First-principles data

Mo5 Re4 Ti2 W3 in #123
functional: PBEsol, from the Fermi surface
average Drude plasma frequency: 4.85 eV

Ca4 F1 Na5 O16 V4 in #82
functional: DFT (r2SCAN)
magnetization M: 0.0 μB per atom